Calculated properties

According to rVV10, a neutral Te-on-W antisite (site 2 of 4) in W4SeTe7 in Pm (24-atom cell) has a calculated E$_{LUMO}$ − E$_{HOMO}$ of 0.000 eV.

At the MACE-MPA-0 (machine-learned potential) level, ordered Na$_{0.75}$Li$_{0.25}$NbN$_{2}$ in R$\bar{3}$m (remark: doubtful: the cell and its end members may not have kept one structure) shows an energy relative to the composition-weighted average of NaNbN$_{2}$ and LiNbN$_{2}$ in their R$\bar{3}$m forms of 14.42 meV/atom.

According to PBEsol, the (111) surface of In in Im-3m (6.6 Å film) (remark: doubtful: it includes the strain energy of another functional's geometry) has a surface energy of 0.5 J m⁻². When In (phase not stated) is measured, the mean surface energy is 0.674 J/m² (high temperature, printed temperature unit doubtful).

At the PBE level, the (11$\bar{2}$0) face of ordered Hf$_{0.5}$Zr$_{0.5}$N in P$\bar{6}$m2 (6.3 Å slab) (remark: doubtful: it includes the strain energy of another functional's geometry) shows a surface energy of 2.5 J m⁻².

At the PBE level, the (110) surface of Rb2SiF6 in Fm-3m (9.2 Å film) shows a calculated minimum direct band gap of 6.363 eV.

According to PBEsol, Al1 In2 P3 in Cc has a smallest interatomic separation of 2.364 Å.

At the PBEsol level, a substitutional hafnium impurity at the bismuth site in Bi2 O9 Si3 in P6$_{3}$/m (1 of 4 replaced) (remark: doubtful) shows a net spin magnetization integrated over the cell of 0.999 μB and a maximum local spin moment of 0.367 μB.

According to PBE+D3, the (010) face of O2 Si1 in Cc (8.7 Å slab) has an ionization energy of 6.6 eV. As measured, O2 Si1 (amorphous) has an ionisation energy of 9.4 eV.

According to PET-MAD-S 1.6 (machine-learned potential), the (11$\bar{2}$0) face of Ag1 Cd1 in P$\bar{6}$m2 (6.0 Å slab) has a surface energy of 0.8 J m⁻².

According to r2SCAN, the neutral nitrogen vacancy (site 2 of 8) in Ge1 N4 Si2 in Pm (periodic cell with 28 atoms) has a net spin magnetization integrated over the cell of 1 μB and a maximum local spin moment of 0.202 μB.

At the LDA level, the (110) surface of zinc-blende InSb in F-43m (13.7 Å film) shows an ionization energy of 4.7 eV. In the lab, it shows an ionisation energy of 4.77 eV (single crystal, (110) face, photoelectric threshold).

According to PBEsol, the (110) face of C1 N1 Ti2 in P4/mmm (4.2 Å slab) has a surface energy of 1.8 J m⁻².

At the r2SCAN+rVV10 level, Pb substituting for In (next to 6 Te) in In4Te3 in R-3m (1 in 16) shows a substitution energy E$_{sub}$ of -0.1 eV.

At the HSE06@PBE level, the (0001) surface of SiGe in P63/mmc (19.3 Å film, hydrogen-capped) shows a calculated band-gap energy of 1.4 eV. In the lab, Si0.5Ge0.5 (alloy, amorphous) shows an optical gap of 1.43 eV (film, hydrogenated a-Si,Ge:H, about 50 at.% Ge, magnetron sputtered, Tauc plot).

According to PET-OMat-S (machine-learned potential), Al4 Co3 in Cm has an arithmetic mean of the Voigt and Reuss shear moduli of 65.82 GPa, a Hill Young's modulus E$_{H}$ of 166.4 GPa, a Poisson's ratio (Voigt–Reuss–Hill average) of 0.264, a v$_{L}$ (polycrystal) of 6.295 km s⁻¹, an isotropic aggregate V$_{S}$ of 3.566 km s⁻¹ and a Debye temperature (elastic) of 501.4 K.

At the PBEsol level, the neutral selenium vacancy (site 1 of 2) in ordered In$_{0.5}$Ga$_{0.5}$AlSe$_{3}$ in R3 (pure-element reservoirs, 30-atom supercell) (remark: doubtful) shows a defect formation enthalpy ΔH$_{f}$ of 2.1 eV.

According to PET-OMat-S (machine-learned potential), the (10$\bar{1}$0) face of Pb3 Se1 Te2 in P$\bar{3}$m1 (11.8 Å slab) has a surface energy of 0.3 J m⁻².

At the rev-vdW-DF2 level, a (100)-oriented slab of Ga1 Sb1 (about 11 Å thick, with bismuth in place of the outermost antimony) shows an electronic density of states near the Fermi level (within about 0.2 eV) of 0.335 states/eV per atom.

At the WC level, a substitutional vanadium impurity at the zirconium site in C1 N1 Nb1 Zr1 in P4/mmm (V doping level: 25%) (remark: doubtful) shows a net spin magnetization integrated over the cell of 0.001 μB and a maximum local spin moment of 0.001 μB.

At the PBE level, the (11-20) surface of Hf2N2S in P63/mmc (3.6 Å film) shows a calculated band-gap energy of 1.3 eV.

At the r2SCAN level, the (0001) face of hexagonal close-packed Li (5.0 Å slab) shows a workfunction of 3.4 eV. When Li (Im-3m) is measured, the work function is 2.93 eV (polycrystal, field emission).

At the TPSS level, the (10$\bar{1}$0) face of In1 Mo3 Se3 in P6$_{3}$/m (15.2 Å slab) (remark: doubtful) shows a workfunction of 3.9 eV.

According to r2SCAN, a neutral silicon interstitial in ordered Si$_{2.5}$Ge$_{0.5}$N$_{4}$ in Pm (pure-element reservoirs, 28-atom supercell) has a defect formation enthalpy ΔH$_{f}$ of 6.6 eV.

At the PBEsol level, the (110) face of CsCl-type PdAl (12.9 Å slab) shows an average nearest-neighbor distance ⟨d$_{NN}$⟩ of 2.590 Å, an extent of the slab's atomic coordinates along the surface normal of 10.84 Å and a smallest interatomic separation of 2.526 Å.